ωB97M-V//ωB97X-D3(BJ) predicts that the gas-phase dissociation SiCl3(NEtMe)⁺ → SiCl3 + NEtMe⁺ (rearranged) (remark: not checked against measurements) has a reaction energy for dissociation at 0 K of 0.94 eV.

ωB97M-V//ωB97X-D3(BJ) predicts that the gas-phase dissociation InCl2(StBu)⁺ → InCl(StBu) + Cl⁺ (remark: not checked against measurements) has a reaction energy for dissociation at 0 K of 7.91 eV.

ωB97M-V//ωB97X-D3(BJ) predicts that the gas-phase dissociation MoCp(allyl)(CO)⁺ → MoCp(CO) + allyl⁺ (remark: not checked against measurements; a ground state's spin is unsure) has a reaction energy for dissociation at 0 K of 5.21 eV.

ωB97M-V//ωB97X-D3(BJ) gives the gas-phase dissociation AlMe2(Me-amd)⁻ → AlMe(Me-amd)⁻ + CH3 (Me-amd: N,N'-dimethylacetamidinato) (remark: not checked against measurements; the ion is at best metastable; a dipole-bound anion wouldn't show in this basis) a reaction energy for dissociation at 0 K of 2.63 eV.

ωB97M-V//ωB97X-D3(BJ) gives the gas-phase dissociation [(AlF3)2]⁺ → AlF3⁺ + AlF3 (remark: not checked against measurements; unsure, as CCSD(T) disagrees) a reaction energy for dissociation at 0 K of 2.67 eV.

ωB97M-V//ωB97X-D3(BJ) gives the unimolecular decomposition Ir(OH)3⁻ → OH + Ir(OH)2⁻ in vacuum (remark: not checked against measurements) a reaction energy for dissociation at 0 K of 2.70 eV.

ωB97M-V//ωB97X-D3(BJ) predicts that gas-phase bond cleavage in RuClBr⁻ yielding RuBr + Cl⁻ (remark: not checked against measurements) has a reaction energy for dissociation at 0 K of 2.96 eV.

ωB97M-V//ωB97X-D3(BJ) predicts that the gas-phase dissociation SnMe2Br2⁺ → SnMeBr2 + CH3⁺ (remark: not checked against measurements) has a reaction energy for dissociation at 0 K of 3.19 eV.